Calculated properties

With r2SCAN+D3(BJ), we obtain for H4SnNCl3 (R3) (at 3 gigapascals) (remark: without LO-TO splitting) a highest zone-center phonon frequency of 3421 cm-1.